First-principles data

## FeNi3 in Fmmm
PBEsol+DMFT results
largest long-lived d-shell local moment in the paramagnetic state: 2.511 Bohr magnetons
largest instantaneous d-electron local moment: 2.738 Bohr magnetons

## RbFeGaF6 in P312, neutral Rb interstitial, 27-atom cell
PBEsol+DMFT results
largest long-lived d-shell local moment in the paramagnetic state: 3.938 Bohr magnetons
largest instantaneous d-electron local moment: 3.946 Bohr magnetons

## orthorhombic Ti$_{2}$NbAl$_{3}$ in Cmmm, #65, substitutional In on the Al site (next to 4 Al, 2 Nb and 6 Ti), 1 of 18 replaced
PBEsol+DMFT results
largest long-lived d-shell local moment in the paramagnetic state: 0.236 Bohr magnetons
largest instantaneous d-electron local moment: 1.725 Bohr magnetons

## Ni3CuS8 in R-3, neutral S vacancy (next to 1 Cu, 2 Ni and 1 S), 24-atom cell
PBEsol+DMFT results
largest long-lived d-shell local moment in the paramagnetic state: 0.432 Bohr magnetons
largest instantaneous d-electron local moment: 1.129 Bohr magnetons